Relaxed structures from a DFT study of these cases:
- a 2-atom In cluster on bare C54-TiSi2(001)
- a single In adatom on bare C54-TiSi2(001)
- a 3-atom In cluster on bare C54-TiSi2(001)
- a 4-atom In cluster on bare C54-TiSi2(001)
- a 5-atom In cluster on bare C54-TiSi2(001)
- a 6-atom In cluster on bare C54-TiSi2(001)

They can include metastable forms and reference structures, such as a clean host or a free molecule. Learned potentials proposed many of the starting structures, and made any amorphous part.

A slab (In5Si64Ti32), relaxed in PBEsol with the first 48 atoms held:
101
Lattice="12.5473 0 0 -1.763 12.492 0 0 0 25" pbc="T T F"
Si 4.962 0.254 2
Ti 2.242 0.781 2
Si 12.07 1.307 2
Si 9.447 1.816 2
Ti 6.727 2.342 2
Si 4.008 2.869 2
Si 1.384 3.377 2
Ti 11.212 3.904 2
Si 8.493 4.43 2
Si 5.869 4.938 2
Ti 3.15 5.465 2
Si 0.43 5.992 2
Si 10.354 6.5 2
Ti 7.634 7.027 2
Si 4.915 7.553 2
Si 2.292 8.062 2
Ti -0.428 8.588 2
Si 9.4 9.115 2
Si 6.776 9.623 2
Ti 4.057 10.15 2
Si 1.338 10.676 2
Si -1.286 11.184 2
Ti 8.542 11.711 2
Si 5.822 12.238 2
Ti 0 0 4.127
Si 9.828 0.527 4.127
Si 7.204 1.035 4.127
Ti 4.485 1.562 4.127
Si 1.765 2.088 4.127
Si 11.689 2.596 4.127
Ti 8.97 3.123 4.127
Si 6.25 3.65 4.127
Si 3.627 4.158 4.127
Ti 0.907 4.684 4.127
Si 10.735 5.211 4.127
Si 8.111 5.719 4.127
Ti 5.392 6.246 4.127
Si 2.673 6.773 4.127
Si 0.049 7.281 4.127
Ti 9.877 7.807 4.127
Si 7.158 8.334 4.127
Si 4.534 8.842 4.127
Ti 1.814 9.369 4.127
Si -0.905 9.896 4.127
Si 9.019 10.404 4.127
Ti 6.299 10.93 4.127
Si 3.58 11.457 4.127
Si 0.956 11.965 4.127
Si 9.864 4.197 6.245
Ti 11.65 6.234 6.221
Ti 8.102 9.361 6.228
Si 9.889 11.409 6.243
Ti 6.275 0.019 6.296
Si 3.557 0.547 6.303
Si 0.921 1.025 6.283
Ti 10.756 1.565 6.313
Si 8.062 2.095 6.257
Si 5.418 2.612 6.273
Ti 2.686 3.136 6.255
Si -0.027 3.671 6.271
Ti 7.18 4.71 6.288
Si 4.473 5.21 6.255
Si 1.837 5.691 6.26
Si 8.928 6.808 6.271
Si 6.296 7.327 6.253
Ti 3.585 7.812 6.289
Si 0.895 8.307 6.265
Si 10.81 8.795 6.28
Si 5.349 9.899 6.286
Si 2.741 10.423 6.316
Si 7.237 11.914 6.284
Ti 0.03 10.895 6.354
Si 11.259 0.057 8.339
Si 10.251 3.069 8.349
Si 6.693 6.159 8.34
Si 4.091 6.412 8.339
Ti 8.657 0.805 8.383
Si 5.945 1.444 8.417
Si 3.221 1.94 8.414
Ti 0.368 2.352 8.391
Si 7.706 3.274 8.37
Ti 5.021 3.971 8.399
Si 2.165 4.422 8.371
Si -0.478 4.967 8.387
Ti 9.367 5.513 8.391
Ti 1.343 6.942 8.378
Si 11.184 7.438 8.403
Si 8.51 8.109 8.401
Ti 5.781 8.604 8.438
Si 2.93 9.116 8.408
Ti 10.34 10.104 8.399
Si 7.633 10.591 8.415
Si 5.156 11.212 8.429
Ti 2.468 11.878 8.444
Si -0.53 12.322 8.418
Si 0.318 9.288 8.494
In 3.931 10.068 10.676
In 0.794 10.839 10.65
In 7.02 0.22 10.805
In 1.807 1.258 10.752
In 4.682 2.054 10.782

A slab (In5Si64Ti32), relaxed in RPBE with the first 48 atoms held:
101
Lattice="12.5473 0 0 -1.763 12.492 0 0 0 25" pbc="T T F"
Si 4.962 0.254 2
Ti 2.242 0.781 2
Si 12.07 1.307 2
Si 9.447 1.816 2
Ti 6.727 2.342 2
Si 4.008 2.869 2
Si 1.384 3.377 2
Ti 11.212 3.904 2
Si 8.493 4.43 2
Si 5.869 4.938 2
Ti 3.15 5.465 2
Si 0.43 5.992 2
Si 10.354 6.5 2
Ti 7.634 7.027 2
Si 4.915 7.553 2
Si 2.292 8.062 2
Ti -0.428 8.588 2
Si 9.4 9.115 2
Si 6.776 9.623 2
Ti 4.057 10.15 2
Si 1.338 10.676 2
Si -1.286 11.184 2
Ti 8.542 11.711 2
Si 5.822 12.238 2
Ti 0 0 4.127
Si 9.828 0.527 4.127
Si 7.204 1.035 4.127
Ti 4.485 1.562 4.127
Si 1.765 2.088 4.127
Si 11.689 2.596 4.127
Ti 8.97 3.123 4.127
Si 6.25 3.65 4.127
Si 3.627 4.158 4.127
Ti 0.907 4.684 4.127
Si 10.735 5.211 4.127
Si 8.111 5.719 4.127
Ti 5.392 6.246 4.127
Si 2.673 6.773 4.127
Si 0.049 7.281 4.127
Ti 9.877 7.807 4.127
Si 7.158 8.334 4.127
Si 4.534 8.842 4.127
Ti 1.814 9.369 4.127
Si -0.905 9.896 4.127
Si 9.019 10.404 4.127
Ti 6.299 10.93 4.127
Si 3.58 11.457 4.127
Si 0.956 11.965 4.127
Si 3.544 0.532 6.338
Si 0.928 1.027 6.302
Ti 10.753 1.553 6.336
Si 8.041 2.102 6.298
Si -0.05 3.694 6.324
Si 9.873 4.193 6.304
Si 1.85 5.706 6.346
Ti 11.647 6.25 6.273
Si 8.932 6.814 6.337
Si 6.315 7.311 6.294
Ti 3.608 7.81 6.327
Si 0.887 8.306 6.304
Si 10.826 8.805 6.319
Ti 8.102 9.382 6.257
Si 5.36 9.933 6.302
Si 2.736 10.417 6.303
Ti 0.018 10.919 6.315
Si 9.876 11.423 6.286
Si 7.246 11.926 6.307
Ti 4.51 12.49 6.284
Si 5.411 2.582 6.364
Ti 2.7 3.114 6.361
Ti 7.177 4.705 6.37
Si 4.461 5.2 6.354
Si 11.282 0.066 8.422
Ti 8.632 0.779 8.437
Si 10.208 3.013 8.423
Si 3.105 9.21 8.42
Si 0.523 9.515 8.43
Si 5.051 11.225 8.436
Si -0.48 12.334 8.449
Si 5.917 1.246 8.506
Ti 0.305 2.324 8.48
Si 7.658 3.237 8.482
Si -0.446 5.002 8.489
Ti 9.355 5.494 8.523
Si 6.792 6.247 8.498
Si 4.215 6.489 8.479
Ti 1.403 7.035 8.53
Si 11.214 7.481 8.493
Si 8.524 8.184 8.489
Ti 5.851 8.678 8.461
Ti 10.392 10.1 8.478
Si 7.696 10.637 8.469
Ti 2.255 11.691 8.512
Si 3.029 1.709 8.556
Ti 4.804 3.805 8.565
Si 2.072 4.396 8.555
In 6.823 4.674 10.824
In 4.542 1.097 10.88
In 3.058 5.787 10.855
In 1.876 2.846 11.053
In 4.586 3.698 12.656

A slab (In5Si64Ti32), relaxed in PBEsol with the first 48 atoms held:
101
Lattice="12.5473 0 0 -1.763 12.492 0 0 0 25" pbc="T T F"
Si 4.962 0.254 2
Ti 2.242 0.781 2
Si 12.07 1.307 2
Si 9.447 1.816 2
Ti 6.727 2.342 2
Si 4.008 2.869 2
Si 1.384 3.377 2
Ti 11.212 3.904 2
Si 8.493 4.43 2
Si 5.869 4.938 2
Ti 3.15 5.465 2
Si 0.43 5.992 2
Si 10.354 6.5 2
Ti 7.634 7.027 2
Si 4.915 7.553 2
Si 2.292 8.062 2
Ti -0.428 8.588 2
Si 9.4 9.115 2
Si 6.776 9.623 2
Ti 4.057 10.15 2
Si 1.338 10.676 2
Si -1.286 11.184 2
Ti 8.542 11.711 2
Si 5.822 12.238 2
Ti 0 0 4.127
Si 9.828 0.527 4.127
Si 7.204 1.035 4.127
Ti 4.485 1.562 4.127
Si 1.765 2.088 4.127
Si 11.689 2.596 4.127
Ti 8.97 3.123 4.127
Si 6.25 3.65 4.127
Si 3.627 4.158 4.127
Ti 0.907 4.684 4.127
Si 10.735 5.211 4.127
Si 8.111 5.719 4.127
Ti 5.392 6.246 4.127
Si 2.673 6.773 4.127
Si 0.049 7.281 4.127
Ti 9.877 7.807 4.127
Si 7.158 8.334 4.127
Si 4.534 8.842 4.127
Ti 1.814 9.369 4.127
Si -0.905 9.896 4.127
Si 9.019 10.404 4.127
Ti 6.299 10.93 4.127
Si 3.58 11.457 4.127
Si 0.956 11.965 4.127
Ti 11.644 6.253 6.239
Si 6.3 7.312 6.25
Ti 8.102 9.385 6.221
Si 9.887 11.419 6.241
Si 3.562 0.519 6.282
Si 0.913 1.029 6.261
Ti 10.75 1.552 6.298
Si 8.048 2.105 6.257
Si 5.396 2.589 6.31
Ti 2.696 3.111 6.31
Si -0.042 3.691 6.279
Si 9.863 4.196 6.259
Ti 7.183 4.712 6.343
Si 4.466 5.195 6.311
Si 1.845 5.722 6.293
Si 8.943 6.815 6.293
Ti 3.613 7.808 6.302
Si 0.901 8.303 6.259
Si 10.82 8.813 6.272
Si 5.37 9.925 6.253
Si 2.723 10.418 6.261
Ti 0.014 10.919 6.281
Si 7.231 11.935 6.258
Ti 4.512 12.486 6.254
Si 11.273 0.071 8.337
Ti 8.62 0.783 8.348
Si 10.218 3.004 8.338
Si 0.524 9.507 8.35
Si 5.93 1.283 8.407
Si 2.999 1.68 8.429
Ti 0.316 2.328 8.395
Si 7.662 3.237 8.421
Si 2.037 4.414 8.427
Si -0.459 4.99 8.408
Ti 9.372 5.482 8.427
Si 6.872 6.311 8.442
Si 4.289 6.474 8.41
Ti 1.391 7.033 8.438
Si 11.208 7.508 8.406
Si 8.556 8.191 8.411
Ti 5.865 8.674 8.367
Si 3.104 9.22 8.351
Ti 10.386 10.112 8.392
Si 7.684 10.667 8.378
Si 5.057 11.194 8.353
Ti 2.263 11.699 8.423
Si -0.489 12.334 8.373
Ti 4.73 3.773 8.473
In 6.71 4.671 10.582
In 3.001 5.751 10.64
In 4.497 1.127 10.668
In 1.947 2.864 10.822
In 4.541 3.693 12.222

A slab (In6Si64Ti32), relaxed in r2SCAN+rVV10 with the first 48 atoms held:
102
Lattice="12.5473 0 0 -1.763 12.492 0 0 0 25" pbc="T T F"
Si 4.962 0.254 2
Ti 2.242 0.781 2
Si 12.07 1.307 2
Si 9.447 1.816 2
Ti 6.727 2.342 2
Si 4.008 2.869 2
Si 1.384 3.377 2
Ti 11.212 3.904 2
Si 8.493 4.43 2
Si 5.869 4.938 2
Ti 3.15 5.465 2
Si 0.43 5.992 2
Si 10.354 6.5 2
Ti 7.634 7.027 2
Si 4.915 7.553 2
Si 2.292 8.062 2
Ti -0.428 8.588 2
Si 9.4 9.115 2
Si 6.776 9.623 2
Ti 4.057 10.15 2
Si 1.338 10.676 2
Si -1.286 11.184 2
Ti 8.542 11.711 2
Si 5.822 12.238 2
Ti 0 0 4.127
Si 9.828 0.527 4.127
Si 7.204 1.035 4.127
Ti 4.485 1.562 4.127
Si 1.765 2.088 4.127
Si 11.689 2.596 4.127
Ti 8.97 3.123 4.127
Si 6.25 3.65 4.127
Si 3.627 4.158 4.127
Ti 0.907 4.684 4.127
Si 10.735 5.211 4.127
Si 8.111 5.719 4.127
Ti 5.392 6.246 4.127
Si 2.673 6.773 4.127
Si 0.049 7.281 4.127
Ti 9.877 7.807 4.127
Si 7.158 8.334 4.127
Si 4.534 8.842 4.127
Ti 1.814 9.369 4.127
Si -0.905 9.896 4.127
Si 9.019 10.404 4.127
Ti 6.299 10.93 4.127
Si 3.58 11.457 4.127
Si 0.956 11.965 4.127
Si 0.907 1.065 6.241
Ti 2.687 3.118 6.23
Si -0.02 3.662 6.248
Si 0.904 8.302 6.235
Si 9.872 11.449 6.24
Ti 6.259 0.01 6.291
Si 3.55 0.559 6.281
Ti 10.759 1.575 6.313
Si 8.061 2.067 6.271
Si 5.422 2.591 6.278
Si 9.878 4.18 6.263
Ti 7.178 4.679 6.302
Si 4.462 5.193 6.295
Si 1.87 5.672 6.27
Ti -0.88 6.24 6.278
Si 8.932 6.818 6.297
Si 6.299 7.294 6.307
Ti 3.601 7.789 6.308
Si 10.812 8.813 6.293
Ti 8.101 9.379 6.271
Si 5.353 9.928 6.309
Si 2.732 10.391 6.289
Ti 0.027 10.936 6.312
Si 7.226 11.944 6.3
Si 11.293 0.112 8.336
Si -0.372 4.861 8.336
Si 0.501 9.395 8.342
Si -0.495 12.437 8.346
Ti 8.587 0.775 8.445
Si 5.692 1.337 8.39
Si 3.118 1.895 8.429
Ti 0.414 2.373 8.387
Si 10.238 3.058 8.382
Si 7.688 3.235 8.359
Si 2.291 4.387 8.397
Ti 9.439 5.531 8.42
Si 6.765 6.076 8.412
Si 4.022 6.365 8.44
Ti 1.338 6.957 8.39
Si 8.547 8.116 8.447
Si 2.983 9.147 8.428
Ti 10.405 10.173 8.387
Si 7.671 10.677 8.402
Ti 2.164 11.732 8.395
Ti 4.999 3.886 8.459
Si 11.229 7.548 8.462
Ti 5.701 8.598 8.46
Si 4.952 11.251 8.463
In 5.445 5.786 10.803
In 3.045 7.551 10.799
In 10.129 8.331 10.785
In 3.626 10.461 10.756
In 6.531 11.247 10.812
In 7.214 8.177 10.95

A slab (In6Si64Ti32), relaxed in r2SCAN+rVV10 with the first 48 atoms held:
102
Lattice="12.5473 0 0 -1.763 12.492 0 0 0 25" pbc="T T F"
Si 4.962 0.254 2
Ti 2.242 0.781 2
Si 12.07 1.307 2
Si 9.447 1.816 2
Ti 6.727 2.342 2
Si 4.008 2.869 2
Si 1.384 3.377 2
Ti 11.212 3.904 2
Si 8.493 4.43 2
Si 5.869 4.938 2
Ti 3.15 5.465 2
Si 0.43 5.992 2
Si 10.354 6.5 2
Ti 7.634 7.027 2
Si 4.915 7.553 2
Si 2.292 8.062 2
Ti -0.428 8.588 2
Si 9.4 9.115 2
Si 6.776 9.623 2
Ti 4.057 10.15 2
Si 1.338 10.676 2
Si -1.286 11.184 2
Ti 8.542 11.711 2
Si 5.822 12.238 2
Ti 0 0 4.127
Si 9.828 0.527 4.127
Si 7.204 1.035 4.127
Ti 4.485 1.562 4.127
Si 1.765 2.088 4.127
Si 11.689 2.596 4.127
Ti 8.97 3.123 4.127
Si 6.25 3.65 4.127
Si 3.627 4.158 4.127
Ti 0.907 4.684 4.127
Si 10.735 5.211 4.127
Si 8.111 5.719 4.127
Ti 5.392 6.246 4.127
Si 2.673 6.773 4.127
Si 0.049 7.281 4.127
Ti 9.877 7.807 4.127
Si 7.158 8.334 4.127
Si 4.534 8.842 4.127
Ti 1.814 9.369 4.127
Si -0.905 9.896 4.127
Si 9.019 10.404 4.127
Ti 6.299 10.93 4.127
Si 3.58 11.457 4.127
Si 0.956 11.965 4.127
Si 8.04 2.063 6.246
Si 5.41 2.566 6.245
Si 4.485 5.195 6.223
Si 5.37 9.863 6.24
Si 3.558 0.516 6.264
Si 0.907 1.078 6.266
Ti 10.745 1.555 6.287
Ti 2.706 3.113 6.282
Si -0.044 3.696 6.334
Si 9.915 4.15 6.299
Ti 7.189 4.658 6.3
Si 1.823 5.718 6.281
Ti 11.662 6.255 6.31
Si 8.937 6.801 6.326
Si 6.34 7.256 6.295
Ti 3.605 7.81 6.298
Si 0.896 8.352 6.296
Si 10.836 8.816 6.291
Ti 8.09 9.373 6.252
Si 2.744 10.393 6.308
Ti 0.015 10.951 6.29
Si 9.852 11.468 6.257
Si 7.232 11.941 6.252
Ti 4.526 12.467 6.29
Ti 4.96 3.882 8.338
Si 4.148 6.315 8.312
Si 7.618 10.716 8.347
Si 4.989 11.002 8.33
Si 11.268 0.177 8.353
Ti 8.452 0.706 8.367
Si 5.755 1.395 8.371
Si 3.206 1.731 8.353
Si 10.163 2.818 8.434
Si 7.654 3.185 8.36
Si 2.303 4.482 8.39
Ti 9.319 5.422 8.436
Si 6.632 5.988 8.448
Ti 1.487 7.06 8.421
Si 8.661 8.213 8.447
Ti 5.868 8.574 8.422
Si 0.432 9.572 8.397
Ti 10.379 10.192 8.392
Si -0.465 12.402 8.362
Ti 0.455 2.388 8.477
Si -0.396 5.048 8.494
Si 11.219 7.571 8.525
Si 3.159 9.216 8.453
Ti 2.231 11.711 8.464
In 11.036 3.713 10.737
In 7.343 7.394 10.709
In 1.293 4.682 10.829
In 1.809 9.895 10.776
In 10.119 6.534 11.05
In 0.213 7.477 11.065

A slab (In6Si64Ti32), relaxed in r2SCAN+rVV10 with the first 48 atoms held:
102
Lattice="12.5473 0 0 -1.763 12.492 0 0 0 25" pbc="T T F"
Si 4.962 0.254 2
Ti 2.242 0.781 2
Si 12.07 1.307 2
Si 9.447 1.816 2
Ti 6.727 2.342 2
Si 4.008 2.869 2
Si 1.384 3.377 2
Ti 11.212 3.904 2
Si 8.493 4.43 2
Si 5.869 4.938 2
Ti 3.15 5.465 2
Si 0.43 5.992 2
Si 10.354 6.5 2
Ti 7.634 7.027 2
Si 4.915 7.553 2
Si 2.292 8.062 2
Ti -0.428 8.588 2
Si 9.4 9.115 2
Si 6.776 9.623 2
Ti 4.057 10.15 2
Si 1.338 10.676 2
Si -1.286 11.184 2
Ti 8.542 11.711 2
Si 5.822 12.238 2
Ti 0 0 4.127
Si 9.828 0.527 4.127
Si 7.204 1.035 4.127
Ti 4.485 1.562 4.127
Si 1.765 2.088 4.127
Si 11.689 2.596 4.127
Ti 8.97 3.123 4.127
Si 6.25 3.65 4.127
Si 3.627 4.158 4.127
Ti 0.907 4.684 4.127
Si 10.735 5.211 4.127
Si 8.111 5.719 4.127
Ti 5.392 6.246 4.127
Si 2.673 6.773 4.127
Si 0.049 7.281 4.127
Ti 9.877 7.807 4.127
Si 7.158 8.334 4.127
Si 4.534 8.842 4.127
Ti 1.814 9.369 4.127
Si -0.905 9.896 4.127
Si 9.019 10.404 4.127
Ti 6.299 10.93 4.127
Si 3.58 11.457 4.127
Si 0.956 11.965 4.127
Ti 6.292 -0.001 6.223
Si 8.075 2.043 6.249
Ti 8.082 9.374 6.231
Si 3.557 0.535 6.261
Si 0.92 1.054 6.253
Ti 10.762 1.547 6.308
Si 5.431 2.552 6.28
Ti 2.711 3.112 6.271
Si -0.034 3.668 6.285
Si 9.886 4.167 6.256
Ti 7.179 4.672 6.32
Si 4.46 5.228 6.292
Si 1.854 5.71 6.309
Ti 11.652 6.242 6.312
Si 8.922 6.822 6.29
Si 6.301 7.324 6.267
Ti 3.608 7.819 6.327
Si 0.878 8.307 6.306
Si 10.836 8.817 6.29
Si 5.354 9.924 6.297
Si 2.765 10.406 6.266
Ti 0.037 10.925 6.313
Si 9.868 11.42 6.252
Si 7.248 11.92 6.279
Si -0.477 12.389 8.338
Si 11.274 0.079 8.361
Ti 8.578 0.714 8.4
Si 5.888 1.22 8.427
Si 3.283 1.785 8.359
Ti 0.383 2.318 8.413
Si 10.233 3.012 8.363
Si 7.699 3.144 8.364
Ti 5.054 3.889 8.381
Si 2.239 4.362 8.414
Ti 9.292 5.458 8.412
Si 6.661 6.181 8.365
Si 8.527 8.149 8.426
Si 0.632 9.558 8.418
Ti 10.394 10.147 8.422
Si 7.679 10.614 8.411
Si 4.917 11.273 8.407
Ti 2.264 11.743 8.388
Si -0.52 4.856 8.456
Si 4.173 6.457 8.48
Ti 1.349 6.97 8.504
Si 11.009 7.521 8.476
Ti 5.823 8.654 8.466
Si 3.135 9.261 8.452
In -0.724 8.959 10.73
In 0.743 4.035 10.816
In 3.655 5 10.778
In 10.997 6.028 10.921
In 4.034 8.065 10.878
In 1.394 7.024 11.478

A slab (In6Si64Ti32, net moment 0.5 μB), relaxed in r2SCAN+rVV10 with the first 48 atoms held:
102
Lattice="12.5473 0 0 -1.763 12.492 0 0 0 25" pbc="T T F"
Si 4.962 0.254 2
Ti 2.242 0.781 2
Si 12.07 1.307 2
Si 9.447 1.816 2
Ti 6.727 2.342 2
Si 4.008 2.869 2
Si 1.384 3.377 2
Ti 11.212 3.904 2
Si 8.493 4.43 2
Si 5.869 4.938 2
Ti 3.15 5.465 2
Si 0.43 5.992 2
Si 10.354 6.5 2
Ti 7.634 7.027 2
Si 4.915 7.553 2
Si 2.292 8.062 2
Ti -0.428 8.588 2
Si 9.4 9.115 2
Si 6.776 9.623 2
Ti 4.057 10.15 2
Si 1.338 10.676 2
Si -1.286 11.184 2
Ti 8.542 11.711 2
Si 5.822 12.238 2
Ti 0 0 4.127
Si 9.828 0.527 4.127
Si 7.204 1.035 4.127
Ti 4.485 1.562 4.127
Si 1.765 2.088 4.127
Si 11.689 2.596 4.127
Ti 8.97 3.123 4.127
Si 6.25 3.65 4.127
Si 3.627 4.158 4.127
Ti 0.907 4.684 4.127
Si 10.735 5.211 4.127
Si 8.111 5.719 4.127
Ti 5.392 6.246 4.127
Si 2.673 6.773 4.127
Si 0.049 7.281 4.127
Ti 9.877 7.807 4.127
Si 7.158 8.334 4.127
Si 4.534 8.842 4.127
Ti 1.814 9.369 4.127
Si -0.905 9.896 4.127
Si 9.019 10.404 4.127
Ti 6.299 10.93 4.127
Si 3.58 11.457 4.127
Si 0.956 11.965 4.127
Ti 6.284 0.009 6.243
Si 8.054 2.068 6.239
Si 9.897 4.163 6.236
Si 8.942 6.772 6.242
Si 3.554 0.533 6.268
Si 0.914 1.046 6.274
Ti 10.758 1.554 6.316
Si 5.416 2.572 6.273
Ti 2.698 3.123 6.295
Si -0.032 3.682 6.318
Ti 7.178 4.676 6.299
Si 4.453 5.224 6.279
Si 1.851 5.712 6.316
Ti 11.661 6.237 6.268
Si 6.312 7.297 6.252
Ti 3.613 7.827 6.318
Si 0.887 8.327 6.312
Si 10.829 8.794 6.309
Ti 8.083 9.37 6.29
Si 5.348 9.929 6.274
Si 2.749 10.418 6.284
Ti 0.017 10.937 6.31
Si 9.863 11.429 6.264
Si 7.234 11.959 6.251
Si 10.227 3.02 8.34
Si 7.683 3.203 8.345
Si 8.58 7.934 8.343
Si 11.25 0.068 8.381
Ti 8.543 0.772 8.388
Si 5.852 1.303 8.405
Si 3.268 1.77 8.366
Ti 0.386 2.331 8.443
Ti 5.036 3.908 8.391
Ti 9.316 5.432 8.373
Si 6.67 6.143 8.354
Si 4.189 6.46 8.435
Ti 5.889 8.635 8.419
Si 3.205 9.258 8.445
Si 0.512 9.629 8.437
Ti 10.29 10.097 8.433
Si 7.551 10.783 8.363
Si 4.951 11.206 8.386
Ti 2.275 11.76 8.434
Si -0.495 12.361 8.368
Si 2.229 4.389 8.455
Si -0.518 4.964 8.459
Ti 1.406 7.033 8.496
Si 11.122 7.441 8.454
In 0.645 4.176 10.829
In 3.673 5.048 10.8
In 4.221 8.024 10.84
In -0.921 8.832 10.774
In 1.974 10.016 10.863
In 1.34 7.01 11.437

A slab (In6Si64Ti32), relaxed in RPBE with the first 48 atoms held:
102
Lattice="12.5473 0 0 -1.763 12.492 0 0 0 25" pbc="T T F"
Si 4.962 0.254 2
Ti 2.242 0.781 2
Si 12.07 1.307 2
Si 9.447 1.816 2
Ti 6.727 2.342 2
Si 4.008 2.869 2
Si 1.384 3.377 2
Ti 11.212 3.904 2
Si 8.493 4.43 2
Si 5.869 4.938 2
Ti 3.15 5.465 2
Si 0.43 5.992 2
Si 10.354 6.5 2
Ti 7.634 7.027 2
Si 4.915 7.553 2
Si 2.292 8.062 2
Ti -0.428 8.588 2
Si 9.4 9.115 2
Si 6.776 9.623 2
Ti 4.057 10.15 2
Si 1.338 10.676 2
Si -1.286 11.184 2
Ti 8.542 11.711 2
Si 5.822 12.238 2
Ti 0 0 4.127
Si 9.828 0.527 4.127
Si 7.204 1.035 4.127
Ti 4.485 1.562 4.127
Si 1.765 2.088 4.127
Si 11.689 2.596 4.127
Ti 8.97 3.123 4.127
Si 6.25 3.65 4.127
Si 3.627 4.158 4.127
Ti 0.907 4.684 4.127
Si 10.735 5.211 4.127
Si 8.111 5.719 4.127
Ti 5.392 6.246 4.127
Si 2.673 6.773 4.127
Si 0.049 7.281 4.127
Ti 9.877 7.807 4.127
Si 7.158 8.334 4.127
Si 4.534 8.842 4.127
Ti 1.814 9.369 4.127
Si -0.905 9.896 4.127
Si 9.019 10.404 4.127
Ti 6.299 10.93 4.127
Si 3.58 11.457 4.127
Si 0.956 11.965 4.127
Ti 6.264 0.002 6.32
Si 3.549 0.547 6.314
Si 0.916 1.056 6.282
Ti 10.757 1.574 6.32
Si 8.051 2.079 6.31
Si 5.422 2.586 6.316
Ti 2.69 3.114 6.269
Si -0.02 3.656 6.286
Si 9.886 4.173 6.302
Ti 7.178 4.684 6.322
Si 4.457 5.203 6.345
Si 1.868 5.679 6.302
Ti -0.88 6.239 6.306
Si 8.927 6.813 6.339
Ti 3.604 7.792 6.349
Si 0.895 8.315 6.281
Si 10.814 8.822 6.324
Ti 8.1 9.377 6.324
Si 2.742 10.381 6.339
Ti 0.025 10.935 6.329
Si 9.859 11.461 6.28
Si 7.228 11.948 6.345
Si 6.312 7.287 6.356
Si 5.352 9.924 6.355
Si 11.265 0.15 8.409
Si 10.258 3.007 8.444
Si 7.692 3.292 8.427
Si -0.385 4.864 8.399
Si 0.517 9.442 8.427
Si -0.495 12.399 8.41
Ti 8.576 0.798 8.517
Si 5.744 1.321 8.46
Si 3.128 1.853 8.475
Ti 0.419 2.367 8.466
Ti 4.981 3.871 8.53
Si 2.275 4.403 8.455
Ti 9.453 5.515 8.498
Si 6.747 6.029 8.503
Si 4.029 6.403 8.544
Ti 1.324 6.956 8.459
Si 11.219 7.558 8.507
Ti 5.722 8.598 8.547
Si 3.015 9.117 8.543
Ti 10.397 10.183 8.453
Si 7.649 10.678 8.492
Ti 2.171 11.726 8.477
Si 8.577 8.107 8.553
Si 4.937 11.263 8.565
In 3.62 10.469 10.946
In 5.433 5.685 10.976
In 2.935 7.494 11.04
In 10.281 8.367 10.979
In 6.584 11.34 10.997
In 7.252 8.14 11.145

A slab (In6Si64Ti32), relaxed in PBEsol with the first 48 atoms held:
102
Lattice="12.5473 0 0 -1.763 12.492 0 0 0 25" pbc="T T F"
Si 4.962 0.254 2
Ti 2.242 0.781 2
Si 12.07 1.307 2
Si 9.447 1.816 2
Ti 6.727 2.342 2
Si 4.008 2.869 2
Si 1.384 3.377 2
Ti 11.212 3.904 2
Si 8.493 4.43 2
Si 5.869 4.938 2
Ti 3.15 5.465 2
Si 0.43 5.992 2
Si 10.354 6.5 2
Ti 7.634 7.027 2
Si 4.915 7.553 2
Si 2.292 8.062 2
Ti -0.428 8.588 2
Si 9.4 9.115 2
Si 6.776 9.623 2
Ti 4.057 10.15 2
Si 1.338 10.676 2
Si -1.286 11.184 2
Ti 8.542 11.711 2
Si 5.822 12.238 2
Ti 0 0 4.127
Si 9.828 0.527 4.127
Si 7.204 1.035 4.127
Ti 4.485 1.562 4.127
Si 1.765 2.088 4.127
Si 11.689 2.596 4.127
Ti 8.97 3.123 4.127
Si 6.25 3.65 4.127
Si 3.627 4.158 4.127
Ti 0.907 4.684 4.127
Si 10.735 5.211 4.127
Si 8.111 5.719 4.127
Ti 5.392 6.246 4.127
Si 2.673 6.773 4.127
Si 0.049 7.281 4.127
Ti 9.877 7.807 4.127
Si 7.158 8.334 4.127
Si 4.534 8.842 4.127
Ti 1.814 9.369 4.127
Si -0.905 9.896 4.127
Si 9.019 10.404 4.127
Ti 6.299 10.93 4.127
Si 3.58 11.457 4.127
Si 0.956 11.965 4.127
Si 0.905 1.056 6.239
Ti 2.687 3.116 6.244
Si -0.009 3.655 6.243
Si 0.903 8.314 6.238
Si 9.875 11.45 6.239
Ti 6.265 0.008 6.285
Si 3.561 0.539 6.266
Ti 10.764 1.573 6.294
Si 8.07 2.07 6.269
Si 5.41 2.59 6.272
Si 9.872 4.179 6.26
Ti 7.178 4.678 6.288
Si 4.473 5.194 6.289
Si 1.855 5.687 6.258
Ti -0.88 6.24 6.277
Si 8.944 6.809 6.291
Si 6.293 7.289 6.303
Ti 3.6 7.791 6.291
Si 10.804 8.822 6.288
Ti 8.101 9.377 6.266
Si 5.365 9.92 6.3
Si 2.727 10.396 6.281
Ti 0.025 10.933 6.297
Si 7.22 11.947 6.299
Si 11.269 0.138 8.332
Si -0.367 4.856 8.331
Si -0.488 12.399 8.338
Ti 8.573 0.782 8.437
Si 5.742 1.342 8.382
Si 3.153 1.813 8.379
Ti 0.431 2.363 8.372
Si 10.256 3.018 8.366
Si 7.687 3.271 8.356
Ti 4.984 3.884 8.44
Si 2.266 4.445 8.374
Ti 9.457 5.52 8.414
Si 6.782 6.048 8.411
Si 4.026 6.388 8.417
Ti 1.334 6.975 8.376
Si 11.232 7.56 8.444
Si 8.546 8.101 8.427
Ti 5.708 8.593 8.449
Si 3.008 9.135 8.407
Si 0.504 9.439 8.352
Ti 10.39 10.176 8.383
Si 7.674 10.669 8.4
Si 4.957 11.235 8.442
Ti 2.188 11.721 8.391
In 3.656 10.444 10.741
In 5.423 5.768 10.777
In 3.04 7.553 10.78
In 10.12 8.356 10.765
In 6.543 11.244 10.801
In 7.207 8.157 10.924
